First-principles data

a near-interfacial germanium vacancy in a SiO$_2$/Si$_{0.5}$Ge$_{0.5}$ heterostructure ((001) orientation, Si$_{0.5}$Ge$_{0.5}$ strained to match Si) (in the Si$_{0.5}$Ge$_{0.5}$, 9.0 Å away from interface 2, site bonded to 2 germanium and 2 silicon atoms) was studied in HISS (remark: one site in one model; one charge is only metastable; a nearby site is lower; a lower state of another sort isn't counted; the defect moves or rebonds away from this site; not converged with the cell's size; the same calculation in HSE06 missed its lab check), where its transition level above valence band of Si0.5Ge0.5 (-2/-3) equals 1.33 eV.